r²SCAN gives a random alloy of Mg0.875Zn0.125SiP2 (space group I-42d) a cell volume per atom of 20.6 Å³/atom.
r²SCAN gives the Al3Dy2Si2(11-2) surface (space group C2/m, No. 12) (Si termination above Dy2Al3) a work function φ of 3.84 eV.
r2SCAN+rVV10 with HSE06 band edges predicts that a vacant S site in orpiment (arsenic trisulfide) (4e (0.39, 0.62, 0.9), under optimal growth conditions for forming this defect) (remark: further charges may be stable) has a defect formation energy at the valence band maximum (q = +2) of -0.19 eV, a defect formation energy at the valence band maximum (q = +1) of 0.59 eV, a defect formation energy at the valence band maximum (q = 0) of 0.72 eV, a defect formation energy at the valence band maximum (q = -1) of 3.04 eV and a defect formation energy at the valence band maximum (q = -2) of 5.17 eV.
HSE06 predicts that a vacant O site in cubic scandium oxide (space group Ia-3, No. 206) has a net spin moment at charge +2 of 0 Bohr magnetons, a net spin moment at charge +1 of 1 Bohr magnetons, a net spin moment at charge 0 of 0 Bohr magnetons and a net spin moment at charge -1 of 1 Bohr magnetons.
r2SCAN with HSE06 band edges gives interstitial H in CdPtGeO5 (space group C2/c) a number of singly occupied orbitals in the +1 charge state of 0.00, a number of singly occupied orbitals in the 0 charge state of 1 and a number of singly occupied orbitals in the -1 charge state of 0.00.
PBE0 gives Sc incorporated on the Hf sublattice neighboring Sc incorporated on the Hf sublattice in ordered Hf0.5Zr0.5O2 (space group Pc, No. 7) (ordered mixed crystal) a binding energy of the complex (positive if bound) for Sc_Hf^{×} + Sc_Hf^{×} ⇌ (Sc_Hf–Sc_Hf)^{×} of 1.08 eV and a binding energy of the complex (positive if bound) for Sc_Hf′ + Sc_Hf′ ⇌ (Sc_Hf–Sc_Hf)′′ of -0.15 eV.
r2SCAN+rVV10 with HSE06 band edges gives a vacant Sr site in BiI5Sr4 (space group C2/m, No. 12) (4i Wyckoff site with reduced coordinates (0.17, 0, 0.11)) (remark: further charges may be stable) a number of singly occupied orbitals in the -1 charge state of 1 and a number of singly occupied orbitals in the -2 charge state of 0.00.
r²SCAN predicts that the Ge7Si25(001) surface (space group P1, No. 1) (Ge2Si2 termination above GeSi3, Ge2Si2 and 4 Si, from the bulk band edges) has an E_vac − E_VBM of 4.88 eV.